Calculated properties

PET-OMat-S (machine-learned potential) run on SnPbSeTe (space group C2, monoclinic) finished: formation energy = -0.41 eV/atom
WC run on SrCdSn (space group P63mc, hexagonal) finished: formation energy = -0.64 eV/atom
PBEsol+D3(BJ) run on H2Cd2O3 (space group P-3m1, trigonal) finished: formation energy = -1.08 eV/atom
r²SCAN run on TaW2N3 (space group R32) finished: formation energy = -0.55 eV/atom
r²SCAN run on RbNaMg2As2 (space group P4mm, tetragonal) finished: formation energy = -0.79 eV/atom
HSE run on La2Ag2Al (space group Immm, orthorhombic) finished: formation energy = -0.34 eV/atom
DFT-LDA run on Ti2MoAu (space group Fm-3m, cubic) finished: formation energy = -0.33 eV/atom
TPSS run on MgCdZnS3 (space group R3m) finished: formation energy = -0.94 eV/atom
r²SCAN run on CdBiS2Br (space group C2/m, monoclinic) finished: formation energy = -0.77 eV/atom
PET-OMat-S (machine-learned potential) run on AgGa2AsSe2 (space group I-4m2) finished: formation energy = -0.39 eV/atom
GGA-PBEsol run on Zr2CuSb3 (space group P-4m2, tetragonal) finished: formation energy = -0.52 eV/atom
DFT-LDA run on K2NaInI4 (space group P2/m, monoclinic) finished: formation energy = -1.47 eV/atom